With r2SCAN, we obtain for Sc3MoB7 (space group Cmcm) a net magnetization of 0.00 μB per atom.
With r2SCAN, we obtain for the (100) surface plane of Cs<sub>2</sub>HfTe<sub>3</sub> (space group C2/c, monoclinic) a VBM depth below vacuum of 3.77 eV.
With PBEsol, we obtain for TiSnSi (space group C2/c, monoclinic) an atomic volume of 17.2 Å³ per atom.
Calculations on CaAu<sub>2</sub>O<sub>4</sub> (space group I4<sub>1</sub>/a, tetragonal) with r2SCAN yield a shear modulus G of 53 GPa and a Young's modulus E of 138 GPa.
With Boltzmann equation in r2SCAN+U, with Mg's mass set to 200, we obtain for MgCo2Mn2O8 (space group Imm2) (temperature: 300, mass of: Mg, mass: 200.0) an average phonon linewidth-to-frequency ratio at room temperature from the r2SCAN+U Boltzmann transport equation with the mass of one element modified of 0.44 %, a κ<sub>C</sub>/(κ<sub>P</sub> + κ<sub>C</sub>) at room temperature (phonon BTE, r2SCAN+U, mass substitution on one element) of 0.75 %, a τ<sub>4ph</sub>⁻¹/τ<sub>tot</sub>⁻¹ of heat-carrying modes (300 K, BTE, r²SCAN+U, modified mass for one element) of 1.8 % and a Λ<sub>50</sub> at room temperature (phonon BTE, r2SCAN+U, mass of one element changed) of 95.8 nm.
Calculations on antimony(III) selenide (Sb<sub>2</sub>Se<sub>3</sub>) (space group Pnma, orthorhombic) with HSE06+D3 yield a theoretical direct band gap of 1.36 eV, a theoretical density of 6.22 g cm⁻³ and a decomposition energy (negative if stable) of -53 meV atom⁻¹. In the lab, it shows a smallest direct gap of 1.17 eV (orthorhombic, 298 K) and a density of 5.848 g/cm³.
With r2SCAN, we obtain for SrSnGeO<sub>5</sub> (space group C2/c, monoclinic) an ion-clamped dielectric constant of 3.47, a frequency of the lowest Γ-point optical mode of 56 cm-1, a highest zone-centre phonon wavenumber with the longitudinal-optical (LO) correction of 836 cm-1, a lowest IR-active phonon frequency of 67 cm-1 and a static birefringence Δn(0) of 0.673.
Calculations on Y<sub>4</sub>MgIr (space group F-43m, cubic) with r2SCAN yield a theoretical band-gap energy of 0.00 eV.
With HSE06 with spin-orbit coupling where it matters, averaged at 300 K, over all directions, we obtain for Ag<sub>2</sub>CdSnSeS<sub>3</sub> (space group Cm, monoclinic) an avg. m<sub>h</sub>* at the HSE06 level of 0.65 m_e.
With r2SCAN, we obtain for sillenite-type Bi<sub>12</sub>AlO<sub>20</sub> a photon-energy span of the optically clear window above the lowest-lying plasmon mode of 0.00 eV, a width of the photon-energy interval showing hyperbolic behaviour of 0.00 eV, a CIELAB chroma of 5, a L* value of 49, an a* of -1 and a b* of -5.
With HSE06, we obtain for SrZn<sub>2</sub>O<sub>3</sub> (space group Cmc2<sub>1</sub>, orthorhombic) a theoretical direct band gap of 3.30 eV.
Calculations on SrBi3O6 (space group R-3) with PBEsol yield a ΔH<sub>f</sub> of -1.48 eV per atom.
Calculations on ScZr2N3 (space group P-3m1) (spin-orbit: if heavy) with phonons alone in r2SCAN, at 300 K yield a phonon-limited electrical resistivity at room temperature (r2SCAN, including any spin-orbit correction) of 17.07 uOhm cm and a r2SCAN electron mean free path at room temperature, including any spin-orbit correction of 6.3 nm.
Calculations on Mg<sub>2</sub>RuSn (space group F-43m, cubic) with G0W0 from r2SCAN yield a hot-electron lifetime at 2 eV (G0W0) of 7.9 fs, an electron inelastic mean free path λ at 2 eV in the G0W0 approximation of 4.1 nm, an electron inelastic mean free path λ at 5 eV in the G0W0 approximation of 2.0 nm, a G0W0 hole lifetime at 2 eV of 2.2 fs and an inelastic scattering length of holes at 2 eV in the G0W0 approximation of 0.7 nm.
Calculations on Au2HfIn (space group Fm-3m) with r2SCAN yield a theoretical band-gap energy of 0.00 eV.
With r2SCAN+rVV10, we obtain for Zr<sub>3</sub>In (space group P4/mmm, tetragonal) a net magnetization of 0.00 μB per atom.
With Meep, on r2SCAN with the gap of HSE06, we obtain for Sc<sub>2</sub>GeO<sub>5</sub> (space group C2/c, monoclinic) a metalens zone efficiency at 365 nm of 49.4 %.
Calculations on LuNi4As2 (space group P42/mnm) with r2SCAN yield a theoretical density of 9.81 g cm⁻³, a decomposition energy (negative if stable) of -6 meV atom⁻¹, a cohesive energy (E<sub>coh</sub>) of 4.72 eV per atom and a D(E<sub>F</sub>) of 0.64 per eV per atom.
With Meep, on r2SCAN, we obtain for α-Sr<sub>2</sub>CrO<sub>4</sub> a WGP extinction ratio at 248 nm of 9.6 dB and a 248 nm transmittance as a wire-grid polarizer of 59 %.
With r2SCAN+rVV10, we obtain for InAsSe (space group Pm, monoclinic) an atomic volume of 30.4 Å³ per atom.
Calculations on the (041) surface plane of SrMg<sub>4</sub>Ga<sub>2</sub> (space group Cmmm, orthorhombic) with r2SCAN yield a surface energy γ of 0.79 J m⁻².
Calculations on the (013) surface plane of Sc<sub>3</sub>Ni<sub>4</sub>Ge<sub>4</sub> (space group Immm, orthorhombic) (spin-restricted) with r2SCAN yield a work function φ of 3.21 eV.
Calculations on Li<sub>2</sub>Ga<sub>7</sub> (space group R3m, rhombohedral) with r2SCAN yield an atomic volume of 18.9 Å³ per atom.
With r2SCAN, we obtain for BaAu2P4 (space group Fddd) a ΔH<sub>f</sub> of -0.58 eV per atom.